{"formula": "O28 Ta2 Tc1 W1 Y12", "sg": "P2, #3", "xc": "r²SCAN", "mean atomic volume [A^3/atom]": 13.2}